Simulation summary

## hexagonal SnAu₂Ba [P6₃/mmc, hexagonal]
HISS results
DOS near EF (about ±0.4 eV): 0.350 states/eV per atom

## monoclinic Be₂MgSe₃ [Cc, monoclinic], (010)-oriented surface, thickness t = 17.3 Å
TASK results
ionization potential (IP): 6.1 eV

## orthorhombic BaSi₂ [Pnma, orthorhombic], Fe(Si) (site 1 of 3), 1 out of 32
SevenNet-l3i5 (machine-learned potential) results
substitutional energy: 1.5 eV

## ZrSnS3Se [Pmn21], sheet, 2 layers
r2SCAN+D3(BJ) results
remark: doubtful
electron affinity χ: 6.2 eV